First-principles data

[PBEsol on HSE06 geometries] alpha-alumina, complex formed by a lanthanum atom occupying an aluminum lattice site and a zirconium atom occupying an aluminum lattice site, charge 0, spin 1/2, about C3 symmetry: net spin on all the Al atoms = 0.03 electrons, net spin on all the La atoms = 0.13 electrons, net spin on all the O atoms = 0.29 electrons, net spin on all the Zr atoms = 0.55 electrons
[PBEsol on HSE06 geometries] wurtzite aluminum nitride [P63mc, no. 186], complex formed by a boron atom occupying an aluminum lattice site and a vacancy on the aluminum sublattice, charge -1, spin 1, about C1 symmetry: net spin on all the Al atoms = 0.05 electrons, net spin on all the B atoms = -0.01 electrons, net spin on all the N atoms = 1.96 electrons